compound & symmetry & system & method & remark & result \\
\hline
breaking of the Si-O bond in a cluster model of SiO₂, Si(OH)F₂-OSiH₃, on reaction with H₂F₃⁻ in the aqueous phase & - & extra explicit waters: 3, etchant: 1 M, mechanism: associative & r2SCAN-D4/SMD//B3LYP-D4 & this method missed its lab check & Gibbs free energy at 25 °C of adduct intermediate Int1 referenced to the infinitely separated reactants -9.4 kJ/mol \\
(100) surface of molybdenum, initially bare, with 10.1 sulfur atoms added per square nanometer & - & recoil ejection of Mo from the surface, Mo kicked along the outward surface normal with 11.1 eV, bonded by 9 Mo-Mo and 4 Mo-S bonds, 1.56 Å beneath the topmost atom, 0.79 nm² supercell, T = 0 K, single trajectory & r2SCAN molecular dynamics & - & height gained by the molybdenum atom after 107.43 fs 3.52 angstrom; height gained by the molybdenum atom after 132.28 fs 4.05 angstrom; height gained by the molybdenum atom after 157.76 fs 4.52 angstrom; height gained by the molybdenum atom after 187.49 fs 5.02 angstrom; height gained by the molybdenum atom after 221.46 fs 5.53 angstrom \\
AlP & F-43m & in tension along [111], other stresses relaxed & DFT (r2SCAN) & - & transverse strain along [1-10] at 15% tensile strain -1.8 %; transverse strain along [1-10] at 17.5% tensile strain -1.9 %; transverse strain along [1-10] at 20% tensile strain -1.8 % \\
Sc atom dissolved interstitially in amorphous Si₂N₂O & - & charge state +1, E_F at midgap, averaged over the lowest-energy site of each cell & PBEsol on r2SCAN geometries & not checked against measurements; a learned potential made the glass; the guest binds to a flaw of the glass in some cells; the glass settled further in some cells & solution energy referenced to bulk Sc -1.96 eV; dissolution energy with respect to a free Sc atom -6.49 eV \\
AuAl2 & Fm-3m & free-standing 0.8 nm thick (100) film, 5 atomic layers, both faces Al-terminated, 300 K, current along [011] & DFT (r2SCAN) & not checked against measurements & ballistic electrical conductance per unit transverse length 9.30 G₀/nm; conductance per unit cross-section in the ballistic limit 0.900 ×10¹⁵ S/m²; ratio of ballistic conductance per cross-sectional area to that of the bulk 1.26; electrical conductivity normalized to the bulk value for the same constant relaxation time 0.860 \\
4H-SiC & - & Al replacing C, quasi-cubic (k) C site, total magnetic moment 1 μB for q = +2 and 2 μB for q = +1, metastable configuration for q = +1 & DFT (r2SCAN) & the same atoms are lower as another defect; a lower electronic state was found; the spin is unsure; such energies were too low in their lab check & vertical luminescence energy for conduction-band electron capture, initial defect charge +2 0.99 eV; vertical photoionization energy for electron emission from charge state +1 2.54 eV; vertical PL energy, valence band hole captured by the defect at q = +1 0.07 eV; vertical photoionisation energy for hole release from charge state +2 1.61 eV \\
hexagonal GaN & - & vacancy–F complex (V_Ga–Fᵢ), total spin moment of 0 μB in the -2 charge state and 1 μB in the -3 charge state & HISS & a lower electronic state was found; one charge is never the lowest (negative U); one vibration describes it poorly; such values missed their lab check & electron–phonon coupling strength (Huang–Rhys factor) in charge state -2, from the geometry of charge state -3 92; energy of the effective phonon mode at charge -2, 1D configuration coordinate for the -2/-3 transition 32 meV; energy of the effective phonon mode at charge -3, 1D configuration coordinate for the -2/-3 transition 34 meV \\
gaseous RhH(OAc)2 & - & name: bis(acetato)hydridorhodium & G0W0@ωB97X-D3(BJ)//ωB97X-D3(BJ) & not checked against measurements & binding energy of occupied level 1, counted from the highest, with levels of like energy grouped 9.4 eV; binding energy of occupied level 2, counted from the highest, with levels of like energy grouped 9.7 eV; binding energy of occupied level 3, counted from the highest, with levels of like energy grouped 10.9 eV; binding energy of occupied level 4, counted from the highest, with levels of like energy grouped 11.5 eV; binding energy of occupied level 5, counted from the highest, with levels of like energy grouped 12.0 eV; binding energy of occupied level 6, counted from the highest, with levels of like energy grouped 12.2 eV \\
an adatom of Ni on the Se face on free-standing monolayer WSSe (Janus 2H) & - & - & r2SCAN+rVV10 & not checked against measurements & binding energy of the free neutral atom to the sheet (positive if bound) 2.49 eV \\
rhenium impurity at the CSL Σ5 (210)[001] symmetric tilt boundary in fcc copper & - & solute at the most compressed Cu site of the GB, 1 atom per 0.86 nm² & DFT (r2SCAN) & this method missed its lab check & E_seg vs. substitutional solute in bulk Cu (E_seg < 0: segregation favored) -0.04 eV \\
elementary step AlH(CH₃)₂* → Al(CH₃)₂* + H* on IrAl(110) (Al/Ir termination, Cl precoverage 7.8 nm⁻²) & - & in-plane cell area 1.02 nm² & RPBE//rev-vdW-DF2 & this method puts whole depositions too far uphill; an adsorbed state may be short-lived; it may split as it lands & reaction energy with each species adsorbed separately -0.86 eV \\
atomic nitrogen adsorbed on the Ru(0001) surface at a cyclopentadienyl precoverage of 1.9 nm⁻² & - & in-plane cell area 1.59 nm² & optB88-vdW//rev-vdW-DF2 & the same calculation in rev-vdW-DF2 missed its lab check on clean surfaces; the clean surface's cell may differ in width & shift in adsorption energy vs. the clean surface (positive if weaker) 0.03 eV \\
Mg₃CdTe₄ & P-43m & Co interstitial defect, alloy with an ordered atomic arrangement & DD-RSH-CAM & this charge state isn't settled & Co–Te nearest-neighbour bond length for charge +2 2.74 angstrom; Co–Te nearest-neighbour bond length for charge +1 2.73 angstrom; Co–Te nearest-neighbour bond length for charge -1 2.68 angstrom \\
exchange reaction NiHCl(g) + BH₃(g) → NiH₂(g) + BH₂Cl(g) & - & - & collision-limit rate theory on ωB97M-V//ωB97X-D3(BJ) & not checked against measurements; no saddle was found, and the real rate may be far lower; a ground state's spin is unsure; the pair may be trapped as a complex & log₁₀ of an upper limit to the reaction efficiency per collision at 100 °C in the high-pressure limit -6.9; log₁₀ of an upper limit to the reaction efficiency per collision at 200 °C in the high-pressure limit -5.4; log₁₀ of an upper limit to the reaction efficiency per collision at 300 °C in the high-pressure limit -4.5; log₁₀ of an upper limit to the reaction efficiency per collision at 400 °C in the high-pressure limit -3.9 \\
bare Si(100) in the p(2×2) buckled-dimer reconstruction & - & Ta atom (bonded to 4 N, and to Si of the surface) of intact adsorbed Ta(NtBu)(NEt2)3, surface coverage 0.42 nm⁻² & r2SCAN+rVV10 & at best metastable, as a reacted form is lower & shortest Ta–N bond length 1.76 angstrom; distance from Ta to its farthest bonded N neighbor 2.35 angstrom; adsorbate–surface Ta–Si bond length 2.92 angstrom; height above the topmost non-hydrogen atom of the adsorbate-free surface 2.1 angstrom \\
the aqueous cleavage of the B-O bond of B(OH)2-OSi(OH)3 (a cluster model of borosilicate glass) by H3PO4 & - & no further explicit waters, etchant at 1 mol/L, associative path & ωB97M-V/SMD//B3LYP-D4 & this method missed its lab check & maximum Gibbs energy rise from the reactants or any minimum to a later transition state at 25 °C 52.2 kJ/mol; log10 of the per-bond transition state theory rate in s⁻¹ at 25 °C in 1 M etchant 3.6; log_10 of the second-order transition-state theory rate constant per bond in M⁻¹ s⁻¹ (25 °C, dilute limit) 3.6 \\
first intermediate in the aqueous cleavage of the Si-Si bond of SiF3-Si(SiH3)(GeH3)2 (a cluster model of SiGe) by HF & - & 3 further explicit waters, etchant at 1 mol/L, associative path; at this point: adduct & B3LYP-D4/C-PCM & - & interatomic distance r(Si-Si) for the bond to the departing group 2.342 angstrom \\
amorphous In-Ga-Zn oxide (In:Ga:Zn = 3:1:2) & - & O atom (bonded to 2 In and 1 Ga; 3.15 Å from the defect) at two interstitial H from a split H2 (charge 0; as one H on metal and a hydroxyl; the metals nearest to either H are Zn at 1.6 Å, Zn at 1.9 Å, Ga at 2.3 Å, Zn at 2.5 Å and In at 2.7 Å) & HSE06 on r2SCAN geometries & such values missed their lab check; a learned potential made the glass; includes a lasting rearrangement of the glass & oxygen-17 quadrupolar coupling C_Q 4.06 MHz \\
reaction of adsorbed H₂O with adsorbed F to give adsorbed HF and adsorbed OH on Ir(211) pre-covered with 12.8 F atoms per nm² & - & in-plane cell area 1.09 nm² & optB88-vdW//rev-vdW-DF2 & the same calculation in rev-vdW-DF2 missed its lab check on clean surfaces' barriers; the layer rearranges into a higher form than its reference, and a lower one may exist & barrier height from the separately adsorbed reactants 0.63 eV \\
2H-WSe₂ & - & P–vacancy complex (P_Se–V_W), 2H polytype, at the measured lattice, charge -2, C1 but nearly Cs symmetry, local vibrational mode: the highest of 2 & RPBE & the ground state's spin is unsure; may depend on the cell's size and k-points & harmonic wavenumber ν̃ 384 cm⁻¹ \\
monoclinic ZrO2 & P21/c & Ge on Zr's site next to Hf on Zr's site, charge -1, spin 1/2, about C1 symmetry, nucleus: Zr with 7 O at 2.04 to 2.28 Å, 3.65 Å from the atom with the most spin & hybrid DFT (HSE06) & this charge is never the stable one; the isotropic part lacks core polarization & ⁹¹Zr anisotropic hyperfine coupling constant b (A∥ = a + 2b) -1.43 MHz \\
PbZrO₃ & Pbam & Co replacing Pb, Wyckoff 4g site, 4 O neighbours at a mean 2.50 Å, under the growth conditions most favourable to it, Δμ_Co = 0 eV, Δμ_Pb = -0.06 eV & r2SCAN with HSE06 band edges & not checked against measurements & formation energy at the VBM for charge state +4 -1.61 eV; formation energy at the VBM for charge state +3 -1.25 eV; formation energy at the VBM for charge state +2 -0.60 eV; formation energy at the VBM for charge state +1 -0.19 eV; formation energy at the VBM for charge state 0 1.41 eV; formation energy at the VBM for charge state -1 3.78 eV \\
clean monoclinic HfO₂(-111) surface & - & band of the rock of CH3 bonded to Si (the 3rd highest in wavenumber of 3 such; one mode per cell) at the reacting site after the step SiMe3(NMe2) → SiMe3* + NMe2*, in-plane cell area of 1.3 nm² & DFT (PBEsol) & not checked against measurements; the product may have lower forms & IR intensity per cell with the field normal to the surface 0.2 km/mol \\
exchange reaction W(CH₃)₂F₄(g) + Al(CH₃)₃(g) → W(CH₃)₃F₃(g) + Al(CH₃)₂F(g) & - & - & ωB97X-D3(BJ) & - & molar reaction entropy Δ_rS at T = 298 K and p = 1 bar 3.7 J/(mol K); ZPE contribution to the enthalpy of reaction 5.2 kJ/mol \\
BN & F-43m & Ni replacing B, charge -1, spin 1, about Cs symmetry, nucleus: Ni with 4 N at 1.81 to 1.82 Å, part of the defect and with the most spin & r2SCAN on HSE06 geometries & not checked against measurements & nickel-61 quadrupolar coupling constant C_Q -57.8 MHz \\
polar Pca2_1 Hf₀.₅Zr₀.₅O₂(001) slab between the (110) faces of two tungsten electrodes shorted together & - & 8 cation planes thick, ordered alloy, bcc W strained to fit the film, abrupt single-domain model, polarization relative to cubic fluorite, Ru replacing the metal in the top electrode's first plane, P pointing toward the top interface & HSE06 band edges on the r2SCAN+rVV10 line-up & this method missed its lab check; an electrode reconstructed & Φ_n (P pointing away from the interface) 2.04 eV; electron barrier height for polarization directed toward the interface 2.90 eV; hole barrier height for polarization directed away from the interface 3.75 eV; p-type SBH (polarization into the interface) 2.89 eV \\
Si-Cl bond cleavage in Si(SiH₃)₃-Cl (cluster model of halogen-etched Si) by aqueous OH⁻ & - & 1 explicit waters beyond the reactants, c(etchant) = 1 mol/L, direct, no adduct & PBE0-D3(BJ)/SMD//B3LYP-D4 & this method missed its lab check; with so few waters the separated reactants lie too high, so the etchant seems too reactive & ΔG of the reactant complex vs. separated reactants (25 °C) 32.4 kJ/mol; ΔG_PC relative to isolated reactants (T = 25 °C) -100.0 kJ/mol \\
Si₃H₈* + Br* → SiH₃SiH₂SiH₂* + HBr* step on Si-terminated WSi₂(112) (tetragonal phase) at 6.4 nm⁻² Br precoverage & - & in-plane cell area 1.24 nm² & harmonic transition-state theory on RPBE//rev-vdW-DF2 & the surface itself rearranges; the layer rearranges into a higher form than its reference, and a lower one may exist; the layer has a lower arrangement that the search missed; the barrier may be too high, as the path starts above the reactants' lowest state & log10 of the forward reaction rate per site in s⁻¹ at unit coverages and 200 °C -19.4; log10 of the forward reaction rate per site in s⁻¹ at unit coverages and 300 °C -14.0; log10 of the forward reaction rate per site in s⁻¹ at unit coverages and 400 °C -10.2 \\
Ni₂Al₃ & P-3m1 & Y diffusion via vacancies, Al-substitutional, in a pair with V_Al, rich limits at Δμ_i = 0 or zero vacancy formation energy, whichever is reached first, without other compounds & DFT (r2SCAN) & this method missed its lab check; diffusion in real samples may be far faster & diffusion activation energy at the equilibrium vacancy concentration under Ni-rich conditions 2.63 eV; diffusion activation energy at the equilibrium vacancy concentration under Al-rich conditions 3.70 eV \\
a regular Al-O bond near the interface of Al2O3 on 4H-SiC(0001) & - & 1.3 Å into the amorphous Al2O3 from interface 1, the Si face, (0001), of 4H-SiC against Al2O3, total charge 0, reaction: among the atoms of Al-O + HF, a step that breaks O-H and forms O-H & HISS & one path at one site in one model; not checked against measurements & ΔE_rxn 0.39 eV \\
non-crystalline InGaZnO₄ with OH, rearranged, then with added HF at an areal density of 5.2 nm⁻² & - & recoil ejection of ZnF from the surface, collective outward-normal kick to ZnF including bridging ligands, 3 Zn-O, 1 Zn-F and 1 F-Zn surface bonds, Zn 3.80 Å below the highest atom, 1.16 nm² cell, 0 K & PBEsol on r2SCAN geometries & not checked against measurements; a learned potential made the glass & frozen-geometry removal energy E_rem of neutral ZnF 8.16 eV \\
rock-salt CaO supercell with 1 of its 16 Ca atoms replaced by Zn & - & unstressed I4mm structure & HSE06 on r2SCAN+rVV10 geometries & not checked against measurements; functionals give different space groups & calculated band gap E_g 5.50 eV \\